First-principles data

DFT-PBEsol run on rhodium silicide (RhSi) in P213, B20 structure, tension along [100], transverse stresses relaxed (remark: the same calculation in r2SCAN missed its lab check) finished: ideal tensile strength (first peak of the true stress) = 8.56 GPa
RPBE//rev-vdW-DF2 run on reaction Ti(N(CH3)2)2Cl2(g) + NH3(g) → TiN(s) + 3/2 HN(CH3)2(g) + 1/2 CH3NCH2(g) + 2 HCl(g) (remark: this method missed its lab check, putting depositions too far uphill) finished: electronic reaction energy = 1.68 eV, reaction free energy with each gas at 1 bar (200 °C) = 0.27 eV, reaction free energy with each gas at 1 bar (300 °C) = 0.03 eV, reaction free energy with each gas at 1 bar (400 °C) = -0.20 eV
binary-encounter-Bethe (BEB) theory on Hartree-Fock orbitals with an ωB97M-V threshold run on gaseous Ru(C2H4)(CO)2, name: dicarbonyl(ethylene)ruthenium (remark: not checked against measurements) finished: total electron-impact ionization cross section at 10 eV = 0.464 Å²
r2SCAN ΔSCF run on tetragonal SrTiO3 in I4/mcm, Ni on Ti's site, charge 0, atom: O with 1 Ni at 1.91 Å, 1 Ti at 1.97 Å and 4 Sr at 2.67 to 2.77 Å, 1.9 Å from the defect (remark: such values missed their lab check) finished: core-level O 1s binding-energy shift (relative to the same site in the perfect crystal) = -0.02 eV, core-level O 1s binding-energy shift (relative to the mean over O's sites in the perfect crystal) = -0.03 eV, initial-state part of the O 1s shift (relative to the same site in the perfect crystal) = 0.30 eV, final-state (screening) part of the O 1s shift (relative to the same site in the perfect crystal) = -0.32 eV
binary-encounter-Bethe (BEB) theory on G0W0 levels//ωB97X-D3(BJ) run on gaseous P(O)H, name: hydridooxophosphorus (remark: not checked against measurements) finished: electron energy at the peak of the ionization cross section = 77 eV
rev-vdW-DF2 run on the reaction RhCp(CO)2* → Rh(CO)2* + (Cp)* on Rh(211) precovered with 1.7 (Cp) per nm², 1.78 nm² cell (remark: this method missed its lab check on clean surfaces' barriers; the layer rearranges into a higher form than its reference, and a lower one may exist; the search may have missed a lower arrangement of the layer) finished: energy of the transition state relative to the gas-phase reactant = -3.69 eV
LAK on r2SCAN geometries run on amorphous ternary oxide containing gallium and zinc in a mole ratio of 1 to 1, Ga atom (neighbours O at 1.83, 1.84, 1.88 and 1.95 Å; nearest metal Zn at 3.08 Å; 2.71 Å from the defect) at an O vacancy (charge +2; the missing O was bonded to 2 Ga and 1 Zn; nearest metals Ga at 1.9 Å, Zn at 2.0 Å, Ga at 2.7 Å, Ga at 3.3 Å and Zn at 3.4 Å) (remark: such values missed their lab check; a learned potential made the glass) finished: quadrupole coupling C_Q of ⁷¹Ga = 20.0 MHz, field-gradient asymmetry η = 0.64
HSE06 (partly with r2SCAN force constants) + T-matrix and Boltzmann transport run on aluminum nitride (AlN), Ti-on-Al substitution, q = -1, S = 2/2, without phonon–carrier scattering, n_def = 1×10²⁰ cm⁻³ (remark: the same calculation in r2SCAN missed its lab check on dopants that give free carriers; the defect's scattering is probably a little low; leaves out scattering by the defect's spin or reorientation) finished: mean phonon-defect scattering rate (2 THz) = 1.1 ns⁻¹, mean phonon-defect scattering rate (3 THz) = 45 ns⁻¹, mean phonon-defect scattering rate (4 THz) = 74 ns⁻¹, mean phonon-defect scattering rate (6 THz) = 160 ns⁻¹, mean phonon-defect scattering rate (8 THz) = 96 ns⁻¹, mean phonon-defect scattering rate (12 THz) = 90 ns⁻¹
DFT-r2SCAN run on Cu2O in Pn-3m, N on O's site next to interstitial H, charge 0, Cs symmetry, local vibrational mode: the 2nd highest of 5, a bend or wag of H across its bond to N (remark: the structure may be metastable in r2SCAN) finished: isotope shift of the harmonic wavenumber (¹⁵N in place of ¹⁴N at the defect's N) = -0.8 cm-1
r2SCAN+rVV10 run on amorphous SiO2 with 4.1 OH/nm², band of the antisymmetric Si-O stretch of OH bonded to Si (mixed with the bend of OH bonded to Si; one mode per cell) at the reacting site before the step O-H* + SiMe3Cl → O-SiMe3* + HCl, 1.5 nm² supercell (remark: not checked against measurements; one small patch, and a learned potential made the glass) finished: infrared intensity (per cell, field normal to the surface) = 39 km/mol
DFT-HSE06 run on near-interface interstitial H atom in the HfO2-on-GaAs(110) stack, 0.2 Å into the GaAs from interface 2, the lower (110) face of GaAs against HfO2, bonded to 1 O at charge +1, bonded to 2 Hf at charge -1 (remark: one site in one model; its depth differs with its charge; this method missed its lab check; includes rebonding) finished: mass-weighted displacement ΔQ between the charge states (+1/-1) = 11.5 amu^½ Å
DFT-HSE06 run on monoclinic HfO2, In–Al complex (In_Hf–Al_Hf), charge -1, spin 1/2, about C1 symmetry, nucleus: Hf with 7 O at 2.03 to 2.29 Å, 2.13 Å from the atom with the most spin (remark: this charge is never the stable one) finished: net spin on the atom (in its Voronoi cell) = -0.016 electrons, net s spin on the atom (in its PAW sphere) = -0.001 electrons, net p spin on the atom (in its PAW sphere) = -0.001 electrons, net d spin on the atom (in its PAW sphere) = -0.015 electrons